DFT results

Sn₃CaO₄, ultrathin sheet by r²SCAN (remark: doubtful) => ionisation energy 5.42 eV